DFT results

Crystal	Space group	System	Method	Remark	Result
sphalerite (ZnS)	-	Ta_i	DD-RSH-CAM	a lower state may be missing; this method missed its lab check on levels	zero phonon line (hole capture at charge +1) 2.91 eV; relaxation energy (hole capture at charge +1) 0.53 eV; mean phonon energy (hole capture at charge +1) 27 meV; lower bound on the Huang Rhys factor (hole capture at charge +1) 19.3; classical barrier to nonradiative capture (hole capture at charge +1) 2.67 eV; emission peak if radiative (hole capture at charge +1) 2.38 eV
CaF2	Fm-3m	K on Ca's site	hybrid DFT (HSE06)	not checked against measurements	zero phonon line (electron capture at charge 0) 8.37 eV; relaxation energy (electron capture at charge 0) 3.02 eV; mean phonon energy (electron capture at charge 0) 57 meV; lower bound on the Huang Rhys factor (electron capture at charge 0) 52.6; classical barrier to nonradiative capture (electron capture at charge 0) 2.37 eV; emission peak if radiative (electron capture at charge 0) 5.35 eV
ordered Mg0.75Cd0.25Te	No. 215	Pd_Cd, atomically ordered alloy	hybrid DFT (HSE06)	-	zero phonon line (electron capture at charge 0) 1.52 eV; relaxation energy (electron capture at charge 0) 0.23 eV; mean phonon energy (electron capture at charge 0) 26 meV; lower bound on the Huang Rhys factor (electron capture at charge 0) 8.8; classical barrier to nonradiative capture (electron capture at charge 0) 1.76 eV; emission peak if radiative (electron capture at charge 0) 1.28 eV
B-Nb2O5	C2/c	Co on Nb's site	r2SCAN with HSE06 band edges	a charge may not be stable; this method missed its lab check on levels	zero phonon line (electron capture at charge -1) 2.29 eV; relaxation energy (electron capture at charge -1) 0.87 eV; mean phonon energy (electron capture at charge -1) 69 meV; lower bound on the Huang Rhys factor (electron capture at charge -1) 12.7; classical barrier to nonradiative capture (electron capture at charge -1) 0.57 eV; emission width at 300 K (electron capture at charge -1) 0.62 eV